{"compound": "BaIr2Sn2", "space_group": "P4/nmm", "method": "r2SCAN+D3(BJ)-ATM", "atomic volume [Å³/atom]": 23.0}
{"compound": "VFeCoGa", "space_group": "F-43m", "system": "Ge substituting for Ga, 25% Ge", "method": "DFT-r2SCAN", "remark": "doubtful", "lattice constant a [angstrom]": 5.713, "mean dopant-site bond length (CN = 8) [angstrom]": 2.465, "change in average atomic volume [%]": 0.337}
{"compound": "Rh3Ga", "space_group": "I4/mmm", "method": "DFT-r2SCAN", "atomic volume [Å³/atom]": 13.8}
{"compound": "Zr4C2NO", "space_group": "Cmmm", "method": "SevenNet-0 (machine-learned potential)", "shear sound speed (polycrystalline) [km s⁻¹]": 3.897, "elastic Debye temperature θ_D [K]": 554.4}
{"compound": "Pt4SSe4Te3", "space_group": "Pm", "system": "ultrathin sheet, 1 layer", "method": "BEEF-vdW", "remark": "doubtful", "E_vac − E_CBM [eV]": 4.65}
{"compound": "Ba2Sr2S3O", "space_group": "I4/mmm", "method": "DFT-r2SCAN", "G_VRH [GPa]": 30.39, "aggregate Young's modulus Y (VRH) [GPa]": 76.13, "Poisson's ratio (Voigt–Reuss–Hill average)": 0.253, "speed of sound (longitudinal, polycrystalline) [km s⁻¹]": 4.701, "shear sound speed (polycrystalline) [km s⁻¹]": 2.704, "elastic Debye temperature θ_D [K]": 294.2}
{"compound": "Pd5Au7(100) surface", "space_group": "C2/m", "system": "6.4 Å film", "method": "DFT-PBEsol", "workfunction [eV]": 5.29}
{"compound": "Al(001) surface", "space_group": "P4132", "system": "5.2 Å film", "method": "DFT-HSE06", "density of states within about 0.2 eV of the Fermi energy [states/eV per atom]": 0.316}
{"compound": "Mn3Co", "system": "slab cut parallel to the (0001) plane, about 8 Å thick, with Ni for the outermost Co", "method": "DFT (LDA)", "density of states within about 0.2 eV of the Fermi energy [states/eV per atom]": 1.153}
{"compound": "Au4InGa2", "system": "slab cut parallel to the (10-11) plane, about 11 Å thick (on the ordered crystal's own axes), with Si for the outermost Ga", "method": "DFT-r2SCAN", "workfunction [eV]": 4.59}
{"compound": "chalcopyrite AgGaS2", "space_group": "I-42d", "system": "Te substitutional on Ag, 10% Te", "method": "DFT-r2SCAN", "lattice constant a [angstrom]": 5.839, "c lattice constant [angstrom]": 10.25, "mean dopant-site bond length (CN = 4) [angstrom]": 2.877, "change in average atomic volume [%]": 1.476}
{"compound": "Mg5RhAg", "space_group": "P4/mmm", "system": "Pd substituting for Rh, 1 in 4", "method": "DFT-PBEsol", "substitution energy [eV]": -0.39}
{"compound": "LaPdGe2", "system": "slab cut parallel to the (001) plane, about 9 Å thick, with Lu for the outermost La", "method": "OFR2", "workfunction [eV]": 4.28}
{"compound": "HfTa4Nb2C7", "space_group": "P-1", "system": "neutral antisite Hf on the Nb sublattice, 28-atom cell, from the pure elements", "method": "DFT-PBEsol", "formation enthalpy [eV]": -0.84}
{"compound": "filled skutterudite LaRu4As12", "space_group": "Im-3", "system": "Sn substituting for As, 1 in 24", "method": "HISS", "density of states within about 0.4 eV of the Fermi energy [states/eV per atom]": 0.243}
{"compound": "TaCo2Al5(100) surface", "space_group": "I4/mmm", "system": "5.8 Å film", "method": "DFT-r2SCAN", "average nearest-neighbor distance [angstrom]": 2.466, "separation of the film's two opposite outermost atomic planes [angstrom]": 4.029, "smallest interatomic separation [angstrom]": 2.354}
{"compound": "Sc5ZrP6(010) surface", "space_group": "C2/m", "system": "11.1 Å film", "method": "DFT-r2SCAN", "workfunction [eV]": 3.90}
{"compound": "CoNiGe", "space_group": "P-62m", "method": "DFT-r2SCAN", "density of states within about 0.2 eV of the Fermi energy [states/eV per atom]": 0.880}
{"compound": "In2AlAs3", "space_group": "P63mc", "system": "(10-10) surface, 7.3 Å film", "method": "DFT-HSE06", "IP [eV]": 5.36}
{"compound": "Ca2H3Br(11-20) surface", "space_group": "P-3m1", "system": "11.6 Å film", "method": "MGGAC", "IP [eV]": 3.88}
{"compound": "RbCl", "space_group": "R3m", "system": "Ba substitutional on Rb (site 1 of 2), 1 in 14", "method": "DFT-r2SCAN", "lattice constant a [angstrom]": 4.612, "c lattice constant [angstrom]": 24.14, "mean dopant-site bond length (CN = 6) [angstrom]": 3.102, "change in average atomic volume [%]": 2.643}
{"compound": "NiV2O6(010) surface", "space_group": "Amm2", "system": "5.3 Å film", "method": "DFT-HSE06", "IP [eV]": 8.85}
{"compound": "CaPd2Sb", "space_group": "Pnma", "system": "Sr substitutional on Ca, 1 in 8", "method": "DFT-r2SCAN", "substitution energy [eV]": 0.00}
{"compound": "Ga2SeS", "space_group": "Cm", "method": "rVV10", "bulk modulus K [GPa]": 33}